Q: What does transition-state theory on r²SCAN+rVV10 give for the reaction Ge2H6 → GeH2(GeH3)* + H* (opening one of the surface's Si-Si bonds) on Si(100)-(2×1) with two Cl per dimer, one on each dimer atom (in-plane cell area 1.18 nm², pressure of the gas 10 Pa) (remark: this method missed its lab check on sticking probabilities; a lower path may exist; with estimated vibrations)?
A: The log10 of the frequency factor for reaction of the adsorbed molecule in s⁻¹ at 250 °C is 11.4 and the lg(k/s⁻¹) for the reaction starting from the adsorbed state, 250 °C is -8.9.

Task: estimate the B2GP-PLYP-D3(BJ)//ωB97X-D3(BJ) result for the vapor-phase elimination of atomic Br from GeBr₃I to give GeBr₂I (remark: not checked against measurements).
Answer: ΔE_diss(0 K) 3.02 eV

Task: estimate the ωB97M-V//r²SCAN+rVV10 result for the etch reaction HfF4(s) + Hacac(g) → HfF3(acac)(g) + HF(g) of HfF₄(s) in C2/c (remark: only r2SCAN+rVV10 has a lab check's verdict).
Answer: overall reaction energy per atom removed 2.39 eV

Task: estimate the DFT (r2SCAN) result for the complex formed by C replacing Al and the Al vacancy in alpha-aluminium oxide (charge -3, C3 symmetry, local vibrational mode: the highest of 2, 2-fold degenerate).
Answer: kinetic energy distribution (KED) fraction for the C atom in the defect 0.71, highest single-atom kinetic energy fraction of the mode among 3 O neighbors at 1.39 Å from the defect C atom 0.08, mode kinetic energy fraction on O at 1.39 Å from the defect C atom (2nd highest value among 3 such neighbors) 0.08 and KE(O)/KE(mode) for O at 1.39 Å from defect C (3rd highest ratio of 3 such atoms) 0.08

Q: What does rev-vdW-DF2//r²SCAN+rVV10 give for the reaction imidazole → C3H3N2* + H* (by C-H scission) on bare W(110) (1.13 nm² cell) (remark: not checked against measurements)?
A: The ΔEr for forming the adsorbed products from the non-interacting reactants, with the surface annealed is -2.79 eV.

Q: What does RPBE ΔSCF on r²SCAN+rVV10 geometries give for an I atom (in I3Ti; bonded to Ti, and to 3 Ru of the surface; one of 3 alike) of reacted TiI4 (split into I3Ti (on Ru) and I (on Ru)) on uncovered (0001) face of ruthenium (adsorbate coverage of 0.99 per nm²) (remark: not checked against measurements; other products may be lower)?
A: The core-level I 3d5/2 binding-energy shift (relative to I bonded to Ti in gaseous titanium tetraiodide, after adding the adsorbate-free surface's work function) is -0.88 eV.

Task: estimate the r²SCAN on HSE06 geometries result for the complex formed by P replacing Si and an O interstitial defect in β-trisilicon tetranitride in #176 (charge 0, spin 1/2, about Cs symmetry, nucleus: Si with 4 N at 1.72 to 1.73 Å, 1.72 Å from the atom with the most spin, mean of 2 alike).
Answer: local spin population from Voronoi analysis 0.006 electrons

Q: What does PBEsol (partly with r²SCAN force constants) + T-matrix and Boltzmann transport give for Rh on C's site in 4H-SiC in P63mc (4H polytype, quasi-cubic (k) C site, charge +1, no free-carrier scattering, 1e20 defects/cm³, averaged over directions) (remark: the same calculation in r2SCAN missed its lab check on dopants that give free carriers; the defect's scattering is probably a little low; from a small supercell, whose images affect the defect strongly)?
A: The lattice contribution to thermal conductivity at room temperature including boundary scattering with Lb = 20 nm is 22.6 W/(m·K), the lattice contribution to thermal conductivity at room temperature including boundary scattering with Lb = 100 nm is 44.5 W/(m·K) and the lattice contribution to thermal conductivity at room temperature including boundary scattering with Lb = 1000 nm is 68.0 W/(m·K).

Q: What does r²SCAN + Boltzmann transport with a constant relaxation time give for LaPd₂Ga₃ in #191 (r2SCAN-relaxed structure) (remark: this method missed its lab check on Hall coefficients for a constant mean free path)?
A: The 295 K ordinary Hall coeff. (low field, B along a, − for electrons, + for holes) is 1.05 ×10⁻¹⁰ m³/C, the ordinary Hall resistivity per unit field ρH/B at 295 K for weak B along c (negative for electron-like conduction) is 0.644 ×10⁻¹⁰ m³/C and the orientationally averaged weak-field ordinary Hall coefficient at 295 K is 0.914 ×10⁻¹⁰ m³/C.

Q: What does PW6B95-D3(BJ)//ωB97X-D3(BJ) give for the reactant complex of the gas-phase reaction Hf(CH3O)(MeCp)2(CH3) + C6H5OH → Hf(OC6H5)(MeCp)2(CH3) + CH3OH (singlet; second reactant: a molecular model of a phenolic hydroxyl; surface modeled: an oxidised carbon mask, or a resist) (remark: not checked against measurements)?
A: The relative enthalpy ΔH at 298 K (isolated reactants taken as zero) is -40.6 kJ/mol.

Task: estimate the detailed balance with unit sticking on rev-vdW-DF2 result for AlBr adsorbed on Al-terminated γ-TiAl(110) (remark: this method missed its lab check on binding energies).
Answer: log10(k_des/s⁻¹) at 200 °C -8.6, log10(k_des/s⁻¹) at 300 °C -4.3 and log10(k_des/s⁻¹) at 400 °C -1.4

Task: estimate the B3LYP-D4/C-PCM result for the first transition state in the aqueous oxidation of the Si-Si bond of Si(SiH3)2(OH)-SiH3 (a cluster model of silicon) by H2O2 with NH3 (3 further explicit waters, etchant at 1 mol/L, its parts already together, multistep oxidation; at this point: Si-O forms and H transfer).
Answer: distance between the central Si and the leaving Si 2.355 Å, magnitude of the imaginary wavenumber 94 cm⁻¹, forming Si–O bond distance 2.187 Å and angle θ between the incipient bond and the bond to the leaving group (LG) 80 °

Task: estimate the hybrid DFT (HSE06) result for Sn-doped, O-deficient polar orthorhombic Pca2_1 ZrO₂ with Sn on 3.12% of cation sites and uncompensated vacancies on 1.56% of O sites (zero stress, one Zr₃₁SnO₆₃ special quasirandom structure (SQS)) (remark: not checked against measurements).
Answer: direction-averaged clamped-strain static permittivity 25.4, average high-frequency dielectric constant ε∞ 4.77, εaa(0) at fixed strain, a being the long axis 21.6, εb at fixed strain (static) 26.9 and κ along the polar axis c (static, fixed strain) 27.6

Q: What does PBEsol on r²SCAN geometries give for an added K atom in a-TaN (initially placed in the largest voids and relaxed, averaged over sites) (remark: not checked against measurements; a learned potential made the glass; the glass settled further at some sites)?
A: The dissolution energy relative to bulk K is 1.82 eV.

Q: What does ωB97X-D3(BJ) give for gaseous Sb(SiMe3)⁺ (doublet, rearranged, cation of: (trimethylsilyl)antimony)?
A: The Sb partial atomic charge (Hirshfeld) is 0.39 e and the Hirshfeld Nα − Nβ for the Sb atom is 0.88.

Task: estimate the harmonic transition-state theory on rev-vdW-DF2 result for the reaction Al(CH3)3* → Al(CH3)2* + CH3* on Al/Ni-terminated NiAl(110) precovered with 0.6 iPr-amd per nm² (1.64 nm² cell, iPr-amd: N,N'-diisopropylacetamidinate) (remark: this method missed its lab check on clean surfaces' barriers; may be too fast, as any rise to the separated fragments isn't counted).
Answer: log10 of the forward rate coefficient in s⁻¹ at 200 °C 11.5, log10 of the forward rate coefficient in s⁻¹ at 300 °C 11.7, log10 of the forward rate coefficient in s⁻¹ at 400 °C 11.9 and log10 of the reactive sticking coefficient at 300 °C, neglecting site blocking by the layer 0.0

Q: What does r²SCAN+rVV10 give for a surface Ni atom (bonded to 4 Si, and to Cl and Zr of the adsorbate; level with the adsorbate-free surface's top heavy atom; one of 2 alike) beside intact adsorbed ZrCl4 on bare Pnma-NiSi(010) (shortest cell edge along b) (adsorbate coverage of 0.89 per nm²) (remark: the thin slab distorts; the surface is metastable, as it has a lower form; a bond of the surface opens)?
A: The shortest Ni–Si bond length is 2.28 Å, the length of the longest nickel–silicon bond is 2.49 Å, the Ni–Cl bond length to the adsorbate is 2.29 Å and the Ni–Zr bond length to the adsorbate is 3.01 Å.

Task: estimate the HSE06-D3(BJ)//r²SCAN+rVV10 with a CCSD(T) cluster correction result for the reaction SiH3(g) + Cl* → SiH3Cl(g) (abstraction by a radical) at a surface Ge atom next to Ge on Si(001)-2x1:Cl (A = 2.36 nm² per surface cell) (remark: r2SCAN+rVV10 missed its lab check on barriers; a barrierless path may exist).
Answer: surface reaction barrier from the adsorbed reactant, E_act 0.03 eV, TS energy vs. separated reactants -0.11 eV, reverse activation energy from the adsorbed products 1.27 eV and overall kinetic barrier for reaction and desorption (largest cumulative climb between any state and a later one) 0.30 eV

Task: estimate the detailed balance with unit sticking on rev-vdW-DF2 result for SiCl₂ adsorbed on tetragonal MoSi₂(110) with mixed Mo/Si termination (remark: this method missed its lab check on binding energies).
Answer: log10(k_des/s⁻¹) at 200 °C -7.7, log10(k_des/s⁻¹) at 300 °C -3.5 and log10(k_des/s⁻¹) at 400 °C -0.6

Q: What does ωB97X-D3(BJ) give for gaseous [(LiH)2]⁻ (doublet, rearranged, anion of: lithium hydride dimer) (remark: the ion is at best metastable)?
A: The zero-point energy is 0.263 eV, the lowest normal-mode frequency (harmonic) is 146 cm⁻¹ and the highest normal-mode frequency (harmonic) is 1543 cm⁻¹.

Task: estimate the hybrid DFT (HSE06) result for oxygen vacancy near the Al₂O₃/Si(001) interface (1.4 Å into the amorphous Al2O3 from interface 1, the upper (001) face of Si against Al2O3, at a site bonded to 2 Al + 1 Si, Fermi level at the VBM of Si, against O2 molecules) (remark: one site in one model; a nearby site is lower; a lower state of another sort isn't counted; not checked against measurements).
Answer: formation energy, charge state 0 5.46 eV

Q: What does PBE0-D3(BJ)//ωB97X-D3(BJ) give for the product complex of the gas-phase reaction CH3CH2OH + Si(OH)3(Si(OH)3) → SiH(OH)3 + Si(OH)3(OCH2CH3) (singlet; second reactant: a molecular model of an oxygen vacancy, which is an Si-Si bond; surface modeled: silica) (remark: not checked against measurements)?
A: The relative enthalpy ΔH at 298 K (isolated reactants taken as zero) is -175.3 kJ/mol.

Task: estimate the PBE0-D3(BJ)//ωB97X-D3(BJ) result for the gas-phase ion-pair formation e⁻ + Ru(EtCp)(CO) → Ru(CO)⁺ + EtCp⁻ + e⁻ (remark: not checked against measurements).
Answer: 0 K thermochemical limit for the reaction 9.46 eV

Task: estimate the scalar-relativistic Hartree-Fock result for a neutral He atom interacting with a neutral W atom in vacuum (lowest potential curve found, separated-atom asymptote set to zero) (remark: not checked against measurements).
Answer: interatomic potential energy U(r) at r = 0.35 Å 673.8 eV, interatomic potential energy U(r) at r = 0.4 Å 477.6 eV, interatomic potential energy U(r) at r = 0.45 Å 345.6 eV and interatomic potential energy U(r) at r = 0.5 Å 254.3 eV